Calculated properties

Calculations on the reaction Ru(acac)2(CO)2 → Ru(acac)2(CO)* + CO (Ru(acac)2(CO)2 = bis(acetylacetonato)dicarbonylruthenium) on amorphous Si3N4 film surface with NH2 and NH site densities of 4.3 and 4.3 nm⁻², respectively (2.33 nm² periodic slab model) with r2SCAN+rVV10 (remark: its edge-sharing tetrahedra may be unusually reactive; one patch of a glass that a learned potential made; the slab has a lower form) yield a final-state (FS) bond length of the new Ru–N bond of 2.30 angstrom.